At the HSE06 hybrid DFT level, NbSbO5 (space group C2/m) shows a theoretical band gap of 4.13 eV.

According to HSE06 hybrid DFT, CaAl2SiS6 (space group #64) has a theoretical band gap of 4.23 eV.